DFT results

substitutional Sc on the Al site at the Σ5 (210)[001] symmetric tilt grain boundary in L1₂-ordered Al$_3$Sc, one antisite atom per 1.12 nm², most stable site
functional: r²SCAN
shortest Sc-Al bond length at the antisite atom: 2.82 Å
nearest-neighbor Sc-Sc separation around the Sc antisite: 3.03 Å
Hirshfeld spin moment of the Sc antisite atom: 0.00 Bohr magnetons
volume of the Voronoi cell centred on the Sc antisite atom: 18.4 Å^3